In3AsSb2 (P-3m1, no. 164), In_i^0 defect, 24 atoms per supercell, pure elements as reference; PET-OMAD-S (machine-learned potential); formation energy E_f 0.7 eV
NaBiSe2 (R3m, no. 160), Se_i^0 defect, 32 atoms per supercell, pure elements as reference; DFT (LDA) (remark: doubtful: it includes the strain energy of another functional's geometry); formation energy E_f 1.6 eV
ScInN2 (C2/m, no. 12), Sc_In^0 defect, 32 atoms per supercell, pure elements as reference; DFT (LDA) (remark: doubtful: it includes the strain energy of another functional's geometry); formation energy E_f -4.8 eV
Sc3AlN4 (P-43m, no. 215), Ar_i^0 defect, 32 atoms per supercell, pure elements as reference; DFT-PBEsol; formation energy E_f 5.4 eV
Sn3GeO8 (Cmmm, no. 65), V_Sn^0 defect (site 1 of 2), 24 atoms per supercell, pure elements as reference; MACE-MPA-0 (machine-learned potential); formation energy E_f 11.0 eV
NiTeSe (P3m1), neutral Se vacancy, 27-atom cell, from the pure elements; rev-vdW-DF2; formation energy E_f 1.3 eV
HfO2 (P-3m1, no. 164), V_O^0 defect, 27-atom supercell, O-rich conditions; MACE-MPA-0+D3(BJ) (machine-learned potential); formation energy E_f 5.6 eV
Ba2ZrTiO6 (Fm-3m, no. 225), V_O^0 defect, 30 atoms per supercell, pure elements as reference; SevenNet-l3i5 (machine-learned potential); formation energy E_f 5.6 eV
Zr3CN2 (I4/mmm, no. 139), V_N^0 defect, 30 atoms per supercell, pure elements as reference; DFT-r2SCAN; formation energy E_f 3.7 eV
Si2CGe (P3m1, no. 156), F_i^0 defect, 36 atoms per supercell, pure elements as reference; DFT-PBEsol; formation energy E_f -2.6 eV
beta-Si3N4, Li_i^0 defect, 42-atom supercell, N-rich conditions; PBE+D3(BJ) (remark: doubtful: it includes the strain energy of another functional's geometry); formation energy E_f 2.0 eV
BaPtSi3 (I4mm, no. 107), V_Si^0 defect (5-fold site), 25 atoms per supercell, pure elements as reference; DFT-PBEsol; formation energy E_f 1.6 eV
W2SSe3 (P3m1, no. 156), V_W^0 defect (next to 3 S and 3 Se), 24 atoms per supercell, pure elements as reference; DFT-PBE (remark: doubtful: it includes the strain energy of another functional's geometry); formation energy E_f 5.0 eV
SiO2 (Fddd), neutral Si vacancy, 36-atom cell, Si-rich; PBE+D3(BJ) (remark: doubtful: it includes the strain energy of another functional's geometry); formation energy E_f 16.0 eV
LaB6 (Pm-3m, no. 221), V_B^0 defect, 28-atom supercell, La-rich conditions; r²SCAN+rVV10 (remark: doubtful: it includes the strain energy of another functional's geometry); formation energy E_f 2.9 eV
Sc3InN4 (I4/mmm), neutral In-on-Sc antisite (site 2 of 2), 32-atom cell, from the pure elements; DFT (LDA) (remark: doubtful: it includes the strain energy of another functional's geometry); formation energy E_f 5.0 eV
orthorhombic PdSe2, V_Pd^0 defect, 24-atom supercell, Se-rich conditions; optB88-vdW (remark: doubtful: it includes the strain energy of another functional's geometry); formation energy E_f 0.1 eV
Ga3Al3N5P (P3m1), neutral P-on-N antisite (site 1 of 5), 36-atom cell, from the pure elements; DFT (LDA) (remark: doubtful: it includes the strain energy of another functional's geometry); formation energy E_f 2.8 eV
GeSiCSn (P3m1, no. 156), Sn_Ge^0 defect, 36 atoms per supercell, pure elements as reference; DFT-PBEsol; formation energy E_f 1.0 eV
InGa2As3 (P3m1, no. 156), Ga_As^0 defect (site 3 of 6), 36 atoms per supercell, pure elements as reference; DFT-r2SCAN; formation energy E_f 2.2 eV
Al2AsSb (P1, no. 1), V_Sb^0 defect (site 3 of 3), 24 atoms per supercell, pure elements as reference; DFT-PBE; formation energy E_f 3.0 eV
Ga7P4As3 (R3, no. 146), P_i^0 defect, 42 atoms per supercell, pure elements as reference; PW91 (remark: doubtful: it includes the strain energy of another functional's geometry); formation energy E_f 3.8 eV
GdPtBi (F-43m, no. 216), Bi_i^0 defect, 24 atoms per supercell, pure elements as reference; DFT-PBE (remark: doubtful); formation energy E_f 3.2 eV
orthorhombic OsB2 (Pmmn, no. 59), V_B^0 defect, 24-atom supercell, B-rich conditions; PET-MAD-S 1.6 (machine-learned potential); formation energy E_f 1.4 eV
SnP3 (R-3m, no. 166), Sn_P^0 defect, 32-atom supercell, P-rich conditions; DFT (LDA); formation energy E_f 0.7 eV
MoTe4Br, V_Mo^0 defect in a sheet, 36 atoms per supercell, pure elements as reference; DFT-PBE (remark: doubtful: it includes the strain energy of another functional's geometry); formation energy E_f 2.1 eV
TaMoS2Se2 (P-6m2, no. 187), V_Ta^0 defect, 24 atoms per supercell, pure elements as reference; PET-OMAD-S (machine-learned potential) (remark: doubtful: it includes the strain energy of another functional's geometry); formation energy E_f 5.6 eV
Tl3SbS3 (R3m), neutral Sb vacancy, 28-atom cell, from the pure elements; rev-vdW-DF2 (remark: doubtful: it includes the strain energy of another functional's geometry); formation energy E_f 3.4 eV
Sn2GeSi9 (P31m), neutral Ge interstitial, 36-atom cell, from the pure elements; DFT-PBEsol (remark: doubtful); formation energy E_f 2.2 eV
SnSi4C5 (P3m1), neutral Si vacancy (site 3 of 4), 30-atom cell, from the pure elements; BLYP (remark: doubtful: it includes the strain energy of another functional's geometry); formation energy E_f 6.5 eV
simple cubic Ge, V_Ge^0 defect, 32 atoms per supercell, pure elements as reference; DFT-r2SCAN; formation energy E_f 0.5 eV [observed: Ge (diamond cubic, Fd-3m): vacancy formation energy = 2 eV (approximate, charged vacancies, quenching)]
Ge2STe (Pm, no. 6), Ge_i^0 defect, 32 atoms per supercell, pure elements as reference; DFT-PBEsol; formation energy E_f 0.9 eV